DFT results

Crystal & System & Method & Remark & Tensile surface stress along the 6.08 Å in-plane lattice vector (compression negative) [N/m] & τ⊥ (surface stress normal to the 6.08 Å cell edge, tension positive) [N/m] & Absolute value of the shear surface stress τxy with x parallel to the 6.08 Å lattice vector [N/m] \\
\hline
C2/m β-Ga2O3 as a free-standing (-201) film of 6 cation layers & 2×1 slab supercell, top and bottom each binding 4 H2O per 45 Å² cell, (hkl) in the 12.2 × 3.0 × 5.8 Å setting & r²SCAN+rVV10 & not checked against measurements & 0.38 & 0.07 & 0.02 \\